Calculated properties

Formula & Space group & Functional & Crystal density [g/cm³] & Decomposition energy ΔEd (compound minus competing phases) [meV/atom] & Crystal binding energy relative to isolated atoms [eV/atom] \\
\hline
Mg3N7Sc5 & R3m, No. 160 & r²SCAN & 3.64 & 178 & 5.50 \\